DFT results

Calculations on hexagonal BGeNb₂ (P6₃/mmc, hexagonal) with AM05 yield a density of states within about 0.4 eV of the Fermi level of 0.457 states/eV per atom.
Calculations on Ba2BiSbO6 (R-3) with rMS-RPBEl yield an energy of mixing from BaBiO3 and BaSbO3 in the R-3 structure of -119.7 meV/atom.
Calculations on a neutral vacant oxygen site (site 2 of 4) in monoclinic As₂NaO₇Sc (C2, monoclinic) (simulation box of 33 atoms) with DFT-HSE06 yield a largest shift of a host atom of 0.455 Å.
Calculations on the (001) surface of La2NTe (P4/nmm) (9.3 Å film) with DFT-HSE06 yield a computed band gap of 0.00 eV.
Calculations on the (1 0 0) face of tetragonal AlMg₂NaS₄ (I-42m, tetragonal) (12.0 Å slab) with WC yield an ionization energy of 5.76 eV.
With HSE06+D3(BJ), we obtain for a neutral native fluorine interstitial in monoclinic B₂F₈V (C2/m, monoclinic) (simulation box of 33 atoms) a computed gap between filled and empty levels of 2.256 eV, a net spin moment of the cell of 8 μB and a largest spin moment on one atom of 2.465 μB.
With DFT-r2SCAN, we obtain for substitutional tin on the chromium site in hexagonal CrMoN₄Ta₂ (P-6m2, hexagonal) (1 of 4 replaced) a density of states within about 0.4 eV of the Fermi level of 0.389 states/eV per atom.
With DFT-r2SCAN, we obtain for Pt substituting for Ni in PdNiF6 (R-3) (1 in 4) a lattice constant a of 4.930 Å, a lattice constant c of 13.67 Å, a mean distance from the doped site to its 6 nearest neighbours of 1.936 Å and a change in volume per atom of 2.998 %.
With DFT-HSE06, we obtain for the (0 0 1) face of orthorhombic Ge₆Hf₂Ta (C222, orthorhombic) (20.7 Å slab) a computed band gap of 0.00 eV.
Calculations on substitutional bromine on the selenium site in trigonal Ag₃RbSe₂ (P-3m1, trigonal) (1 of 12 replaced) with mBEEF (remark: doubtful: it includes the strain energy of another functional's geometry) yield a substitution energy of 0.83 eV.
With rVV10, we obtain for rhombohedral GeI₂La₂ (R-3m, rhombohedral) an electron effective mass of 0.39 electron masses.
Calculations on the (1 0 0) face of tetragonal BiHfMg (P4/nmm, tetragonal) (4.3 Å slab) with DFT (LDA) yield a computed band gap of 0.00 eV.
Calculations on the (11-20) face of hexagonal CuPY (P-6m2, hexagonal) (5.8 Å slab) with DFT-r2SCAN yield a surface energy of 1.54 J/m².
With DFT-PBEsol, we obtain for SrFeRhAs2 (I-4m2) a bulk modulus of 86 GPa.
With r²SCAN+D3(BJ), we obtain for Ag2MnI4 (P-42m) a largest spin moment on one atom of 4.520 μB.
With DFT-HSE06, we obtain for the (0 1 0) face of orthorhombic ordered InP₀.₅As₀.₅ (Pmc2₁, orthorhombic) (14.6 Å slab) an ionization energy of 5.28 eV.
With DFT-HSE06, we obtain for the (11-20) face of rhombohedral GaRhSr₂ (R3m, rhombohedral) (8.6 Å slab) a computed band gap of 0.00 eV.
With DFT-HSE06, we obtain for EuCdPb (P63mc) a computed band gap of 0.00 eV.
With DFT-r2SCAN, we obtain for a neutral Zn vacancy (site 1 of 2) in Rb2Zn3S4 (Ibam) (36-atom cell) a net spin moment of the cell of 2 μB and a largest spin moment on one atom of 0.295 μB.
With DFT-PBEsol, we obtain for orthorhombic In₂Pd₃Sb (Cmcm, orthorhombic) a bulk modulus of 116 GPa.
With DFT-r2SCAN, we obtain for a (100) thin film of cobalt distannide (thickness t ≈ 13 Å) a density of states within about 0.2 eV of the Fermi level of 0.635 states/eV per atom.
Calculations on the (0 0 1) face of triclinic Cd₂CuO₈P₂ (P-1, triclinic) (19.5 Å slab) with TM (remark: doubtful: it includes the strain energy of another functional's geometry) yield a surface energy of 0.49 J/m².
With DFT-HSE06, we obtain for the (100) surface of InAl2As2Sb (I-4m2) (10.6 Å film) a computed band gap of 1.15 eV.
Calculations on the (0001) face of hexagonal Au₃BaBi₃ (P6₃/m, hexagonal) (7.2 Å slab) with DFT-HSE06 yield a computed band gap of 0.35 eV.